Simulation summary

formula & space group & case & method & remark & result \\
\hline
HgInAsSe & R3m & hole transport & r²SCAN + spin-orbit coupling & The undoped crystal's own electrons and holes change the coefficient by 10 μV/K or more up to 10¹⁹ per cm³ at 300 K, up to 10¹⁹ at 600 K and up to 10²⁰ at 900 K, and the second set's often at heavier doping and lower temperature too. Those values, of which some even have their sign reversed, hang on the gap, and on giving electrons and holes the same relaxation time. r2SCAN can close a real gap & thermopower S with 1e+18 carriers/cm³ at 600 K -50 μV K⁻¹; thermopower S with 1e+19 carriers/cm³ at 600 K 75 μV K⁻¹; thermopower S with 1e+20 carriers/cm³ at 600 K 178 μV K⁻¹; thermopower S with 1e+21 carriers/cm³ at 600 K 79 μV K⁻¹ \\
Ca₄Ta₆O₁₉ & I23 & hole transport & r²SCAN + spin-orbit coupling & - & thermopower S with 1e+18 carriers/cm³ at 600 K 789 μV K⁻¹; thermopower S with 1e+19 carriers/cm³ at 600 K 591 μV K⁻¹; thermopower S with 1e+20 carriers/cm³ at 600 K 394 μV K⁻¹; thermopower S with 1e+21 carriers/cm³ at 600 K 204 μV K⁻¹ \\
BaYS₂F & P4/mmm & hole transport & HSE06 + spin-orbit coupling & - & thermopower S with 1e+18 carriers/cm³ at 600 K 566 μV K⁻¹; thermopower S with 1e+19 carriers/cm³ at 600 K 370 μV K⁻¹; thermopower S with 1e+20 carriers/cm³ at 600 K 190 μV K⁻¹; thermopower S with 1e+21 carriers/cm³ at 600 K 91 μV K⁻¹ \\
Ti₂TeSe₆ & C2/m & conduction-band electrons & r²SCAN + spin-orbit coupling & The undoped crystal's own electrons and holes change the coefficient by 10 μV/K or more up to 10¹⁹ per cm³ at 300 K, up to 10²⁰ at 600 K and up to 10²¹ at 900 K, and the second set's often at heavier doping and lower temperature too. Those values, of which some even have their sign reversed, hang on the gap, and on giving electrons and holes the same relaxation time. r2SCAN usually makes a gap too narrow. HSE06 gives these bands a gap of 0.38 eV & thermopower S with 1e+18 carriers/cm³ at 600 K 6 μV K⁻¹; thermopower S with 1e+19 carriers/cm³ at 600 K -13 μV K⁻¹; thermopower S with 1e+20 carriers/cm³ at 600 K -152 μV K⁻¹; thermopower S with 1e+21 carriers/cm³ at 600 K -139 μV K⁻¹ \\
SnTeSe4 & P2/m & electrons & r²SCAN + spin-orbit coupling & The undoped crystal's own electrons and holes change the coefficient by 10 μV/K or more up to 10¹⁹ per cm³ at 300 K, up to 10²⁰ at 600 K and up to 10²⁰ at 900 K, and the second set's often at heavier doping and lower temperature too. Those values, of which some even have their sign reversed, hang on the overlap, and on giving electrons and holes the same relaxation time. r2SCAN can close a real gap. HSE06 gives these bands a gap of 0.22 eV & thermopower S with 1e+18 carriers/cm³ at 600 K 51 μV K⁻¹; thermopower S with 1e+19 carriers/cm³ at 600 K 37 μV K⁻¹; thermopower S with 1e+20 carriers/cm³ at 600 K -63 μV K⁻¹ \\
WO₂F₂ (tungsten dioxydifluoride) & Cmcm & hole transport & r²SCAN + spin-orbit coupling & - & thermopower S with 1e+18 carriers/cm³ at 600 K 721 μV K⁻¹; thermopower S with 1e+19 carriers/cm³ at 600 K 522 μV K⁻¹; thermopower S with 1e+20 carriers/cm³ at 600 K 324 μV K⁻¹; thermopower S with 1e+21 carriers/cm³ at 600 K 129 μV K⁻¹ \\
cubic antiperovskite Na₃OCl & - & hole transport & HSE06 + spin-orbit coupling & The holes are so heavy that they may hop rather than move in bands, which the calculation assumes & thermopower S with 1e+18 carriers/cm³ at 600 K 900 μV K⁻¹; thermopower S with 1e+19 carriers/cm³ at 600 K 701 μV K⁻¹; thermopower S with 1e+20 carriers/cm³ at 600 K 503 μV K⁻¹; thermopower S with 1e+21 carriers/cm³ at 600 K 308 μV K⁻¹ \\
SrGaPO & P6₃mc & hole transport & HSE06 + spin-orbit coupling & - & thermopower S with 1e+18 carriers/cm³ at 600 K 616 μV K⁻¹; thermopower S with 1e+19 carriers/cm³ at 600 K 420 μV K⁻¹; thermopower S with 1e+20 carriers/cm³ at 600 K 236 μV K⁻¹; thermopower S with 1e+21 carriers/cm³ at 600 K 79 μV K⁻¹ \\
BaCuTeF & P4/nmm & hole transport & r²SCAN + spin-orbit coupling & The undoped crystal's own electrons and holes change the coefficient by 10 μV/K or more up to 10¹⁸ per cm³ at 900 K, and the second set's often at heavier doping and lower temperature too. Those values hang on the gap, and on giving electrons and holes the same relaxation time. r2SCAN usually makes a gap too narrow. HSE06 gives these bands a gap of 1.72 eV & thermopower S with 1e+18 carriers/cm³ at 600 K 576 μV K⁻¹; thermopower S with 1e+19 carriers/cm³ at 600 K 378 μV K⁻¹; thermopower S with 1e+20 carriers/cm³ at 600 K 190 μV K⁻¹; thermopower S with 1e+21 carriers/cm³ at 600 K 78 μV K⁻¹ \\
MgBeSe₂ & Cm & conduction-band electrons & r²SCAN + spin-orbit coupling & - & thermopower S with 1e+18 carriers/cm³ at 600 K -584 μV K⁻¹; thermopower S with 1e+19 carriers/cm³ at 600 K -386 μV K⁻¹; thermopower S with 1e+20 carriers/cm³ at 600 K -197 μV K⁻¹; thermopower S with 1e+21 carriers/cm³ at 600 K -61 μV K⁻¹ \\
InTa₃O₉ & P2₁/m & conduction-band electrons & r²SCAN + spin-orbit coupling & - & thermopower S with 1e+18 carriers/cm³ at 600 K -608 μV K⁻¹; thermopower S with 1e+19 carriers/cm³ at 600 K -411 μV K⁻¹; thermopower S with 1e+20 carriers/cm³ at 600 K -223 μV K⁻¹; thermopower S with 1e+21 carriers/cm³ at 600 K -90 μV K⁻¹ \\
Na3AgO2 & Ibam & electrons & r²SCAN + spin-orbit coupling & - & thermopower S with 1e+18 carriers/cm³ at 600 K -536 μV K⁻¹; thermopower S with 1e+19 carriers/cm³ at 600 K -339 μV K⁻¹; thermopower S with 1e+20 carriers/cm³ at 600 K -156 μV K⁻¹; thermopower S with 1e+21 carriers/cm³ at 600 K -43 μV K⁻¹ \\
ZrO2 & Pca21 & electrons & r²SCAN + spin-orbit coupling & - & thermopower S with 1e+18 carriers/cm³ at 600 K -821 μV K⁻¹; thermopower S with 1e+19 carriers/cm³ at 600 K -623 μV K⁻¹; thermopower S with 1e+20 carriers/cm³ at 600 K -425 μV K⁻¹; thermopower S with 1e+21 carriers/cm³ at 600 K -229 μV K⁻¹ \\
SrLaAlO₄ (lanthanum strontium aluminate) & I4mm & conduction-band electrons & HSE06 + spin-orbit coupling & - & thermopower S with 1e+18 carriers/cm³ at 600 K -518 μV K⁻¹; thermopower S with 1e+19 carriers/cm³ at 600 K -322 μV K⁻¹; thermopower S with 1e+20 carriers/cm³ at 600 K -142 μV K⁻¹ \\
rhombohedral pyrochlore La₃Zn₂Sb₃O₁₄ & - & conduction-band electrons & r²SCAN + spin-orbit coupling & - & thermopower S with 1e+18 carriers/cm³ at 600 K -461 μV K⁻¹; thermopower S with 1e+19 carriers/cm³ at 600 K -267 μV K⁻¹; thermopower S with 1e+20 carriers/cm³ at 600 K -102 μV K⁻¹ \\
CsLaCdTe₃ & Cmcm & hole transport & HSE06 + spin-orbit coupling & - & thermopower S with 1e+18 carriers/cm³ at 600 K 584 μV K⁻¹; thermopower S with 1e+19 carriers/cm³ at 600 K 388 μV K⁻¹; thermopower S with 1e+20 carriers/cm³ at 600 K 208 μV K⁻¹; thermopower S with 1e+21 carriers/cm³ at 600 K 70 μV K⁻¹ \\
BaSr₂Ti₂O₇ & I4/mmm & hole transport & HSE06 + spin-orbit coupling & - & thermopower S with 1e+18 carriers/cm³ at 600 K 764 μV K⁻¹; thermopower S with 1e+19 carriers/cm³ at 600 K 567 μV K⁻¹; thermopower S with 1e+20 carriers/cm³ at 600 K 373 μV K⁻¹; thermopower S with 1e+21 carriers/cm³ at 600 K 206 μV K⁻¹ \\
NiSi64 & P-43m & electrons & HSE06 + spin-orbit coupling & - & thermopower S with 1e+18 carriers/cm³ at 600 K -558 μV K⁻¹; thermopower S with 1e+19 carriers/cm³ at 600 K -362 μV K⁻¹; thermopower S with 1e+20 carriers/cm³ at 600 K -181 μV K⁻¹; thermopower S with 1e+21 carriers/cm³ at 600 K -75 μV K⁻¹ \\
LiSi & I41/a & holes & HSE06 + spin-orbit coupling & - & thermopower S with 1e+18 carriers/cm³ at 600 K -10 μV K⁻¹; thermopower S with 1e+19 carriers/cm³ at 600 K 233 μV K⁻¹; thermopower S with 1e+20 carriers/cm³ at 600 K 193 μV K⁻¹; thermopower S with 1e+21 carriers/cm³ at 600 K 74 μV K⁻¹ \\
TiRuIrGa & F-43m & electrons & HSE06 + spin-orbit coupling & - & thermopower S with 1e+18 carriers/cm³ at 600 K -145 μV K⁻¹; thermopower S with 1e+19 carriers/cm³ at 600 K -531 μV K⁻¹; thermopower S with 1e+20 carriers/cm³ at 600 K -355 μV K⁻¹; thermopower S with 1e+21 carriers/cm³ at 600 K -162 μV K⁻¹ \\
CuZn₂InSe₄ & I4̄2m & conduction-band electrons & r²SCAN + spin-orbit coupling & The undoped crystal's own electrons and holes change the coefficient by 10 μV/K or more up to 10¹⁸ per cm³ at 900 K, and the second set's often at heavier doping and lower temperature too. Those values hang on the gap, and on giving electrons and holes the same relaxation time. r2SCAN usually makes a gap too narrow. HSE06 gives these bands a gap of 1.37 eV & thermopower S with 1e+18 carriers/cm³ at 600 K -285 μV K⁻¹; thermopower S with 1e+19 carriers/cm³ at 600 K -121 μV K⁻¹ \\
beta-K₂Hg₃Ge₂S₈ & - & conduction-band electrons & r²SCAN + spin-orbit coupling & - & thermopower S with 1e+18 carriers/cm³ at 600 K -479 μV K⁻¹; thermopower S with 1e+19 carriers/cm³ at 600 K -284 μV K⁻¹; thermopower S with 1e+20 carriers/cm³ at 600 K -115 μV K⁻¹ \\
monoclinic lanthanum orthotantalate & - & hole transport & r²SCAN + spin-orbit coupling & - & thermopower S with 1e+18 carriers/cm³ at 600 K 808 μV K⁻¹; thermopower S with 1e+19 carriers/cm³ at 600 K 610 μV K⁻¹; thermopower S with 1e+20 carriers/cm³ at 600 K 412 μV K⁻¹; thermopower S with 1e+21 carriers/cm³ at 600 K 223 μV K⁻¹ \\
LuBiO3 & C2/c & electrons & HSE06 + spin-orbit coupling & - & thermopower S with 1e+18 carriers/cm³ at 600 K -552 μV K⁻¹; thermopower S with 1e+19 carriers/cm³ at 600 K -355 μV K⁻¹; thermopower S with 1e+20 carriers/cm³ at 600 K -176 μV K⁻¹; thermopower S with 1e+21 carriers/cm³ at 600 K -73 μV K⁻¹ \\
ScGaF₆ & Fm3̄m & hole transport & HSE06 + spin-orbit coupling & - & thermopower S with 1e+18 carriers/cm³ at 600 K 866 μV K⁻¹; thermopower S with 1e+19 carriers/cm³ at 600 K 668 μV K⁻¹; thermopower S with 1e+20 carriers/cm³ at 600 K 470 μV K⁻¹; thermopower S with 1e+21 carriers/cm³ at 600 K 271 μV K⁻¹ \\
Bi2ZnPdO6 & R3 & holes & HSE06 + spin-orbit coupling & - & thermopower S with 1e+18 carriers/cm³ at 600 K 761 μV K⁻¹; thermopower S with 1e+19 carriers/cm³ at 600 K 563 μV K⁻¹; thermopower S with 1e+20 carriers/cm³ at 600 K 367 μV K⁻¹; thermopower S with 1e+21 carriers/cm³ at 600 K 185 μV K⁻¹ \\
MgCrO₄ (magnesium chromate(VI)) & C2/m & conduction-band electrons & HSE06 + spin-orbit coupling & The electrons are so heavy that they may hop rather than move in bands, which the calculation assumes & thermopower S with 1e+18 carriers/cm³ at 600 K -791 μV K⁻¹; thermopower S with 1e+19 carriers/cm³ at 600 K -593 μV K⁻¹; thermopower S with 1e+20 carriers/cm³ at 600 K -394 μV K⁻¹; thermopower S with 1e+21 carriers/cm³ at 600 K -197 μV K⁻¹ \\
Aurivillius-phase BBN & - & conduction-band electrons & r²SCAN + spin-orbit coupling & - & thermopower S with 1e+18 carriers/cm³ at 600 K -592 μV K⁻¹; thermopower S with 1e+19 carriers/cm³ at 600 K -395 μV K⁻¹; thermopower S with 1e+20 carriers/cm³ at 600 K -208 μV K⁻¹; thermopower S with 1e+21 carriers/cm³ at 600 K -80 μV K⁻¹ \\
Sr₃ZnPtO₆ & R3̄c & hole transport & HSE06 + spin-orbit coupling & - & thermopower S with 1e+18 carriers/cm³ at 600 K 765 μV K⁻¹; thermopower S with 1e+19 carriers/cm³ at 600 K 566 μV K⁻¹; thermopower S with 1e+20 carriers/cm³ at 600 K 368 μV K⁻¹; thermopower S with 1e+21 carriers/cm³ at 600 K 164 μV K⁻¹ \\
Ba₂Ti₇O₁₆ & R3̄ & hole transport & HSE06 + spin-orbit coupling & - & thermopower S with 1e+18 carriers/cm³ at 600 K 808 μV K⁻¹; thermopower S with 1e+19 carriers/cm³ at 600 K 610 μV K⁻¹; thermopower S with 1e+20 carriers/cm³ at 600 K 411 μV K⁻¹; thermopower S with 1e+21 carriers/cm³ at 600 K 211 μV K⁻¹ \\
Mg₂HfZrN₄ & P2/m & hole transport & HSE06 + spin-orbit coupling & - & thermopower S with 1e+18 carriers/cm³ at 600 K 697 μV K⁻¹; thermopower S with 1e+19 carriers/cm³ at 600 K 499 μV K⁻¹; thermopower S with 1e+20 carriers/cm³ at 600 K 306 μV K⁻¹; thermopower S with 1e+21 carriers/cm³ at 600 K 133 μV K⁻¹ \\
BaSr₂(AsO₄)₂ & R3̄m & conduction-band electrons & HSE06 + spin-orbit coupling & - & thermopower S with 1e+18 carriers/cm³ at 600 K -467 μV K⁻¹; thermopower S with 1e+19 carriers/cm³ at 600 K -273 μV K⁻¹; thermopower S with 1e+20 carriers/cm³ at 600 K -106 μV K⁻¹ \\